Calculated properties

* arsenopyrite-type FeAsSe: r²SCAN, of the electrons alone refractive index 4.801, birefringence 0.064
* double perovskite La2MgTiO6: r²SCAN, of the electrons alone, at long wavelengths refractive index 2.252, birefringence 0.063
* Mg2C2AsN3 (space group C2): r²SCAN, of the electrons alone refractive index 1.962, birefringence 0.061
* KThP3O10 (space group P2_12_12_1): r²SCAN, of the electrons alone, at long wavelengths refractive index 1.654, birefringence 0.013
* TlSbF6 (space group R-3): r²SCAN, of the electrons alone, at long wavelengths refractive index 1.555, birefringence 0.022
* V4MoO13 (space group Pmm2): r²SCAN, of the electrons alone, at long wavelengths refractive index 2.301, birefringence 0.581
* YTiNbO6 (space group P2_1/c): r²SCAN, of the electrons alone, at long wavelengths refractive index 2.316, birefringence 0.167
* MgSi2O5 (space group P2/c): r²SCAN, of the electrons alone, at long wavelengths refractive index 1.489, birefringence 0.021
* NaAlO2 (space group Fd-3m): r²SCAN, of the electrons alone, at long wavelengths refractive index 1.553, birefringence 0.000 [experiment: NaAlO2 (Pna21): refractive index = 1.566 (at 589 nm)]
* BaAgCoF6 (space group F-43m): r²SCAN+U, of the electrons alone, at long wavelengths refractive index 1.656, birefringence 0.000
* KInO2 (space group I-42d): r²SCAN, of the electrons alone, at long wavelengths refractive index 1.824, birefringence 0.022
* LiAs (space group P2_12_12_1): r²SCAN, of the electrons alone, at long wavelengths refractive index 3.284, birefringence 0.224
* Rb2ScNpO6 (space group Fm-3m): r²SCAN, of the electrons alone, at long wavelengths refractive index 2.215, birefringence 0.000
* RbCdScTe3 (space group R3m): r²SCAN, of the electrons alone, at long wavelengths refractive index 2.619, birefringence 0.357
* CsBF4 (space group F-43m): r²SCAN, of the electrons alone, at long wavelengths refractive index 1.351, birefringence 0.000 [experiment: CsBF4 (Pnma): refractive index = 1.36 (at 589 nm)]
* Ag3AuS2 (space group I4_132): r²SCAN, of the electrons alone, at long wavelengths refractive index 3.240, birefringence 0.000
* LiAcSbH (space group P3m1): r²SCAN, of the electrons alone, at long wavelengths refractive index 3.168, birefringence 0.129
* CsAuSe (space group Cmcm): r²SCAN, of the electrons alone, at long wavelengths refractive index 2.070, birefringence 0.485
* MgBe2As2 (space group P-3m1): r²SCAN, of the electrons alone, at long wavelengths refractive index 3.060, birefringence 0.016
* Be2VO3F3 (space group C2): LDA, of the electrons alone, at long wavelengths refractive index 1.677, birefringence 0.089
* HfAs2O7 (space group R-3): r²SCAN, of the electrons alone, at long wavelengths refractive index 1.674, birefringence 0.031
* Na2HgF4 (space group Pnma): r²SCAN, of the electrons alone, at long wavelengths refractive index 1.618, birefringence 0.037
* KYO2 (space group R-3m): r²SCAN, of the electrons alone, at long wavelengths refractive index 1.827, birefringence 0.135
* Li3NbO4 (space group Pmmn): HSE06, of the electrons alone, at long wavelengths refractive index 1.807, birefringence 0.156
* double perovskite Sr2AlTaO6 (space group Fm-3m): r²SCAN, of the electrons alone, at long wavelengths refractive index 2.004, birefringence 0.000
* Cs2TiS3 (space group Cmcm): r²SCAN, of the electrons alone, at long wavelengths refractive index 2.155, birefringence 0.528
* Ga6S7 (space group P3m1): r²SCAN, of the electrons alone, at long wavelengths refractive index 2.378, birefringence 0.380
* NaNbI2Cl6 (space group P-1): r²SCAN, of the electrons alone refractive index 2.104, birefringence 0.471
* CaAlSiH (space group P3m1): r²SCAN, of the electrons alone, at long wavelengths refractive index 3.478, birefringence 0.284
* ZnHfF6 (space group R-3): r²SCAN, of the electrons alone, at long wavelengths refractive index 1.482, birefringence 0.009
* Ba3Ti2GeO9 (space group Cm): r²SCAN, of the electrons alone refractive index 2.307, birefringence 0.031
* Lu2ZrH2O4 (space group I4/mmm): r²SCAN, of the electrons alone, at long wavelengths refractive index 2.195, birefringence 0.119